## the reaction CH2CC* → CHCC* + H* on Si-terminated CoSi2(111)
r2SCAN+rVV10//rev-vdW-DF2 results
remark: the same calculation in rev-vdW-DF2 missed its lab check
activation barrier from the adsorbed reactant: 1.09 eV

## alpha-Al₂O₃, Cl replacing O next to a missing Al atom, charge +1, spin 1/2, about C1 symmetry, nucleus: O with 3 Al at 1.78 to 1.87 Å, 4.3 Å from the atom with the most spin
r2SCAN on HSE06 geometries results
remark: the ground state is unsure; in a test radical the isotropic part was over 25% off the all-electron value
isotropic ¹⁷O hyperfine coupling a: -10.2 MHz
axial ¹⁷O hyperfine coupling b (A∥ = a + 2b): -8.75 MHz

## OH-terminated a-WO₃ (4.1 OH/nm²) as a model for tungsten native oxide, reaction [C4H10O3P]* + Ru(tmm)(CO)3 → [C4H10O3P]Ru(tmm)(CO)2* + CO (Ru(tmm)(CO)3 = tricarbonyl(trimethylenemethane)ruthenium) at a full inhibitor layer of butylphosphonic acid (bound by BuPO3H2 + OH* → PC4H10O3* + H2O; 1.4 per nm²), less one molecule per cell,, 1.46 nm² cell
rev-vdW-DF2//r2SCAN+rVV10 results
remark: not checked against measurements; one patch of a glass that a learned potential made
reaction energy (from the separated reactants to the adsorbed products): 1.21 eV
reaction energy (from the separated reactants to the separated products): 1.40 eV

## monoclinic Ga₂O₃, Mg replacing Ga, charge 0, spin 1/2, on the Ga site with 6 O at a mean 2.00 Å, about C1 symmetry, nucleus: Ga with 4 O at 1.81 to 1.86 Å, 3.29 Å from the atom with the most spin
DD-PBE0 on HSE06 geometries results
quadrupole coupling eQVzz/h of ⁶⁹Ga: 18.1 MHz
net spin on the atom (in its Voronoi cell): -0.002 electrons

## bare (0001) face of ruthenium, reaction CoCp(CO)2 → Co(C5H5)(CO)* + CO* (CoCp(CO)2 = dicarbonyl(cyclopentadienyl)cobalt) at a full inhibitor layer of aniline (bound by aniline → C6H6N* + ½ H2; 1.9 per nm²), less one molecule per cell,, 1.57 nm² cell
optB88-vdW//r2SCAN+rVV10 results
remark: not checked against measurements
transition-state energy (relative to the separated reactants): -3.05 eV
activation barrier (from the adsorbed state): 0.26 eV
reaction energy (from the separated reactants to the adsorbed products): -3.78 eV

## gaseous Sc(OMe), name: methoxoscandium
CCSD(T)//ωB97X-D3(BJ) results
remark: not checked against measurements; spin-contaminated; not a one-electron transition, so may not be a spectrum's first strong band
vertical ionization energy: 6.54 eV

## 3C-SiC [F4̄3m], Co at an interstitial site, in the lowest form on its migration path
DFT (r2SCAN) results
remark: not checked against measurements
lowest principal value of the elastic dipole (positive if it expands the crystal) (charge 0): 11.4 eV
middle principal value of the elastic dipole (positive if it expands the crystal) (charge 0): 11.8 eV
highest principal value of the elastic dipole (positive if it expands the crystal) (charge 0): 13.4 eV

## Co substituting for Ru at the Σ3 (111)[11̄0] symmetric tilt grain boundary in CsCl-type RuAl, 1.62 solute atoms per nm²
LDA + Landauer transport results
remark: the same calculation in r2SCAN missed its lab check on pure metals' clean boundaries; the functionals differ widely on the added resistance; what a magnetic solute adds depends strongly on the functional; the functionals differ on the solute's moment; may not be converged; its magnetic state is unsure
specific resistance of one spin channel alone (spin up): 2.63 fΩ m²
specific resistance of one spin channel alone (spin down): 2.63 fΩ m²

## am-SiO₂ with a surface OH concentration of 4.1 per nm², C atom (in a molecule with no bond to the surface; bonded to 3 H and O; one of 3 alike) of intact adsorbed SiPh(OMe)3, coverage 0.69 per nm²
r2SCAN+rVV10 results
remark: one small patch, and a learned potential made the glass; the surface is metastable, as it has a lower form
bond length C-H: 1.09 Å
bond length C-O: 1.44 Å
height above the adsorbate-free surface's top heavy atom: 2.1 Å

## the gas-phase ion-pair formation e⁻ + MoCl4(NCMe) → MoCl3(NCMe)⁺ + Cl⁻ + e⁻, NCMe: acetonitrile
PBE0-D3(BJ)//ωB97X-D3(BJ) results
remark: not checked against measurements
thermochemical threshold energy at 0 K: 6.78 eV

## diamond cubic Si [Fd-3m], Ge on Si's site next to interstitial Si, charge +1, spin 1/2, about Cs symmetry, nucleus: Ge with 4 Si at 2.39 to 2.43 Å, part of the defect, 3.09 Å from the atom with the most spin
hybrid DFT (HSE06) results
remark: this charge is never the stable one; the isotropic part lacks core polarization
principal ⁷³Ge hyperfine value (smallest in size): -8.88 MHz
principal ⁷³Ge hyperfine value (middle in size): -9.03 MHz
principal ⁷³Ge hyperfine value (largest in size): -10.8 MHz

## beta-Si₃N₄ [P6₃/m], Sb replacing N, on the N site with 3 Si neighbours at a mean 1.74 Å, net spin 1 μB at charge +1 and 0 μB at charge 0
hybrid DFT (HSE06) results
remark: it has rearranged away from the named sites; one charge is never the lowest (negative U); such values missed their lab check
relaxation energy (charge +1, from the geometry of charge 0): 1.14 eV
Huang Rhys factor (charge +1, from the geometry of charge 0): 22
effective phonon energy (charge +1, along the +1/0 configuration coordinate): 46 meV
relaxation energy (charge 0, from the geometry of charge +1): 1.26 eV
Huang Rhys factor (charge 0, from the geometry of charge +1): 25
effective phonon energy (charge 0, along the +1/0 configuration coordinate): 45 meV

## gas-phase dissociation InHMe⁻ → InMe⁻ + H
ωB97M-V//ωB97X-D3(BJ) results
remark: not checked against measurements
dissociation energy at 0 K: 2.57 eV

## tetragonal LaAuBi₂ [P4/nmm], r2SCAN structure
r2SCAN+SOC results
remark: without dispersion, so weakly bound layers or chains may lie too far apart
product ρλ of resistivity and mean free path (constant mean free path, along a): 27.8 ×10⁻¹⁶ Ω m²
product ρλ of resistivity and mean free path (constant mean free path, along c): 65.2 ×10⁻¹⁶ Ω m²
product ρλ of resistivity and mean free path (constant mean free path, from the conductivity's mean over directions): 34.4 ×10⁻¹⁶ Ω m²

## gas-phase dissociative electron attachment e⁻ + TaCl3(OtBu) → TaCl3⁻ + OtBu
r2SCAN-D4//ωB97X-D3(BJ) results
remark: not checked against measurements; a ground state's spin is unsure
thermochemical threshold energy at 0 K: 3.35 eV

## CCCHCC(ads) on Al-terminated CuAl₂(001), θ phase
r2SCAN+rVV10//rev-vdW-DF2 results
remark: the same calculation in rev-vdW-DF2 missed its lab check
formation energy (against CH4(g) and H2(g)): 8.84 eV